formula, case, method, remark, Ead (negative values indicate attraction to the surface) [eV]
"CF2 adsorbed on the hydroxylated (-111) surface of monoclinic HfO2 carrying 2.3 terminal OH, 2.3 bridging OH and 2.3 H2O per nm²", associative (non-dissociative) adsorption at 0.76 nm⁻², ωB97M-V//r²SCAN+rVV10, "not checked against measurements; at best metastable, as a reacted form is lower in r2SCAN+rVV10; a bond of the surface opens", -1.46
ZnMe2 adsorbed on α-cristobalite SiO2(101) with 4.9 single silanols per nm², associative (non-dissociative) adsorption at 0.61 nm⁻², rev-vdW-DF2//r²SCAN+rVV10, the same calculation in r2SCAN+rVV10 missed its lab check, -0.38
"Si(nPr)Cl3 adsorbed on Si(100)-(2×1), with one Cl on each dimer atom", "coverage 0.85 per nm², intact", HSE06-D3//r²SCAN+rVV10, not checked against measurements, -0.47
"AlMe2Cl adsorbed on chlorinated α-Al2O3(0001), with 5.1 terminal Cl and 5.1 bridging OH per nm²", associative (non-dissociative) adsorption at 0.73 nm⁻², ωB97M-V//r²SCAN+rVV10, "not checked against measurements; counts from the monomer, though the vapour can be largely dimers", -0.84